According to r2SCAN meta-GGA, the cubic Ti$_4$Pd$_3$CaO$_{12}$ (110) surface in Im$\bar{3}$ (top layer 2 O, then O, from the bulk band edges) has an electron affinity (EA) of 5.13 eV.

At the HSE06 hybrid DFT level, the monoclinic La$_2$OC$_2$N$_4$ (110) surface in C2/c (top layer N, then C, from the bulk band edges) shows an electron affinity (EA) of 1.91 eV.

According to HSE06 hybrid DFT, a (010)-oriented surface of švenekite (calcium dihydrogen arsenate) (top layer a half-occupied layer of H, then H and O, from the bulk band edges) has an electron affinity (EA) of 2.78 eV.

According to r²SCAN+rVV10, the cubic K$_3$SbSe$_3$ (100) surface in P2$_1$3 (top layer Se, then 2 K, from the bulk band edges) has an electron affinity (EA) of 1.76 eV.

According to r2SCAN meta-GGA, the orthorhombic TiGeO$_4$ (100) surface in Cmmm (top layer O, then TiGeO$_2$, from the bulk band edges) has an electron affinity (EA) of 6.08 eV.

At the HSE06 hybrid DFT level, the monoclinic BiAlB$_2$O$_6$ (10$\bar{1}$) surface in C2 (top layer O, then O, from the bulk band edges) shows an electron affinity (EA) of 3.69 eV.

According to HSE06 hybrid DFT, the delafossite CuSmO$_2$ (11$\bar{2}$0) surface (top layer CuSmO2, then CuSmO2, from the bulk band edges) (remark: 4f levels left out) has an electron affinity (EA) of 1.02 eV.

At the r2SCAN meta-GGA level, the orthorhombic Sn$_2$IF$_3$ (010) surface in Cmcm (top layer a half-occupied layer of I, then 2 Sn, from the bulk band edges) shows an electron affinity (EA) of 3.24 eV.

At the r²SCAN+rVV10 level, the orthorhombic InSbSe$_3$ (001) surface in Pnma (top layer Se, then Sb, from the bulk band edges) shows an electron affinity (EA) of 4.55 eV.

At the HSE06 hybrid DFT level, the (100) surface of Ge3SeS2 in P21/m (ending in Ge over Se and GeS, from the bulk band edges) shows an electron affinity (EA) of 3.71 eV.

At the HSE06 hybrid DFT level, the triclinic C$_{18}$H$_{36}$La$_2$O$_{18}$S$_6$ (01$\bar{1}$) surface in P$\bar{1}$ (top layer H (out of CH$_2$), then O, H (out of H$_2$S), a half-occupied layer of H, HS (out of H$_2$S), CH (out of CH$_2$) and CO, from the bulk band edges) shows an electron affinity (EA) of 0.85 eV.

At the HSE06 hybrid DFT level, the triclinic SbO$_5$S (010) surface in P$\bar{1}$ (top layer O, then S and O, from the bulk band edges) shows an electron affinity (EA) of 5.50 eV.

According to HSE06 hybrid DFT, the monoclinic TiSi$_2$O$_6$ (100) surface in C2/c (top layer a half-occupied layer of O, then Si, a half-occupied layer of O and O, from the bulk band edges) has an electron affinity (EA) of 4.15 eV.

At the HSE06 hybrid DFT level, a (001)-oriented surface of orthorhombic barium sulfate (BaSO$_4$) in Pnma (top layer O, then O and Ba, from the bulk band edges) shows an electron affinity (EA) of -0.01 eV.

At the HSE06 hybrid DFT level, the (112) surface of YVO4 in Cmcm (ending in O over O, from the bulk band edges) shows an electron affinity (EA) of 3.76 eV.

According to HSE06 hybrid DFT, the double perovskite tricalcium tungstate (001) surface (top layer O, then Ca, from the bulk band edges) has an electron affinity (EA) of 1.37 eV.

At the HSE06 hybrid DFT level, a (11$\bar{2}$0)-oriented surface of rhombohedral copper hydrogen phosphate (CuHPO$_4$) in R$\bar{3}$ (top layer O, then PO, O and H, from the bulk band edges) shows an electron affinity (EA) of 6.90 eV.

At the r²SCAN+U level, a (100)-oriented surface of monoclinic trivanadium heptoxide (V$_3$O$_7$) in C2/c (top layer O, then O and VO, from the bulk band edges) shows an electron affinity (EA) of 5.73 eV.

At the HSE06 hybrid DFT level, a (0001)-oriented surface of trigonal strontium magnesium tantalate (Sr$_3$MgTa$_2$O$_9$) in P$\bar{3}$m1 (top layer a half-occupied layer of Mg, then SrO$_3$, from the bulk band edges) shows an electron affinity (EA) of 0.12 eV.

At the r2SCAN meta-GGA level, the triclinic HfCa$_4$N$_4$ (2$\bar{2}$1) surface in P$\bar{1}$ (top layer CaN (out of HfCa4N4), then Ca3HfN3 (out of HfCa4N4) and HfCa4N4, from the bulk band edges) shows an electron affinity (EA) of 1.42 eV.

According to HSE06 hybrid DFT, the orthorhombic Ba$_5$As$_4$ (001) surface in Cmce (top layer 2 Ba, then As, from the bulk band edges) has an electron affinity (EA) of 1.02 eV.

At the HSE06 hybrid DFT level, the monoclinic Cu$_2$VO$_7$P (010) surface in Cm (top layer Cu, then 2 O, from the bulk band edges) shows an electron affinity (EA) of 5.13 eV.

According to HSE06 hybrid DFT, a (110)-oriented surface of orthorhombic strontium pyrotantalate (Sr$_2$Ta$_2$O$_7$) in Cmcm (top layer a half-occupied layer of O, then Ta, 2 O, Ta, 2 O and Sr, from the bulk band edges) has an electron affinity (EA) of 2.35 eV.

According to HSE06 hybrid DFT, the monoclinic In$_2$Cu$_2$Se$_3$S (20$\bar{1}$) surface in C2 (top layer Cu, then S, from the bulk band edges) has an electron affinity (EA) of 4.88 eV.

According to r2SCAN meta-GGA, the weberite-type TaLa$_3$O$_7$ (001) surface (top layer La$_2$O$_3$, then 2 O, from the bulk band edges) has an electron affinity (EA) of 0.06 eV.

According to r2SCAN meta-GGA, a (001)-oriented surface of tetragonal strontium magnesium molybdate (Sr$_2$MgMoO$_6$) in I4/m (top layer Sr$_2$O$_2$, then MgMoO$_4$, from the bulk band edges) has an electron affinity (EA) of 2.13 eV.

According to r2SCAN meta-GGA, the thiospinel Rh$_2$FeS$_4$ (110) surface (top layer S, then Rh, from the bulk band edges) has an electron affinity (EA) of 5.26 eV.

According to HSE06 hybrid DFT, a (101)-oriented surface of tetragonal bismuth oxysulfide (Bi$_2$O$_2$S) in I4/mmm (top layer Bi, then O, from the bulk band edges) has an electron affinity (EA) of 3.20 eV.

According to HSE06 hybrid DFT, the zircon-type lutetium orthovanadate (110) surface (top layer 2 O, then LuV, from the bulk band edges) has an electron affinity (EA) of 4.58 eV.

At the HSE06 hybrid DFT level, the orthorhombic Co$_4$La$_2$Ba$_2$O$_{11}$ (001) surface in Pmmm (top layer 2 O, then Ba, from the bulk band edges) shows an electron affinity (EA) of 1.61 eV.

According to HSE06 hybrid DFT, the orthorhombic Y$_2$P$_4$O$_{13}$ (100) surface in C222$_1$ (top layer a half-occupied layer of O, then 2 O, from the bulk band edges) has an electron affinity (EA) of 2.07 eV.

At the r²SCAN+rVV10 level, the (-111) surface of CuP10 in P-1 (ending in P over 2 Cu, from the bulk band edges) shows an electron affinity (EA) of 3.90 eV.